Simulation summary

* Bi6Po2Te4Se3 [C2/m]: rev-vdW-DF2 calculated band gap 0.00 eV
* Fe3LaO6 [Iba2], (101) face: r2SCAN surface energy per unit area 0.78 J m-2
* grattarolaite (Fe3O3(PO4)) [R3m]: a test of r2SCAN+U's magnetic order (no splitting calculated) average altermagnetic spin splitting (HSE06) 0.000 eV
* CoSbO3 [P-3]: r2SCAN+U+rVV10 crystallographic density Dx 5.86 g/cm^3, energy above the lowest-energy combination of other phases 46 meV per atom
* NiV3Sb5 [P-3m1]: r2SCAN+rVV10 mean atomic volume 21.3 Å³ per atom
* NbCo2BaN3 [Cc]: r2SCAN crystallographic density Dx 6.32 g/cm^3, energy above the lowest-energy combination of other phases 164 meV per atom, cohesive energy per atom 5.21 eV/atom
* Co9NaSi4 [I4/mcm], (100) face: r2SCAN surface energy per unit area 2.02 J m-2
* V2O [C2/m]: r2SCAN modulus of rigidity 134 GPa, Young's modulus E 318 GPa